Simulation summary

1. beta-Ga₂O₃ (No. 12), carbon at the oxygen position next to iron at the gallium position (C_O–Fe_Ga), charge +3, spin 2, on the Ga site with 6 O at a mean 2.00 Å and the O site with 3 Ga at a mean 1.87 Å, about Cs symmetry, nucleus: Ga with 4 O at 1.79 to 1.92 Å, 2.8 Å from the atom with the most spin, mean of 2 alike: hybrid DFT (HSE06) (remark: the isotropic part lacks core polarization) ⁶⁹Ga principal hyperfine coupling constant (smallest in magnitude) 0.57 MHz, gallium-69 hyperfine parameter along the principal axis of second-strongest coupling 0.67 MHz, gallium-69 hyperfine parameter along the principal axis of strongest coupling 2.83 MHz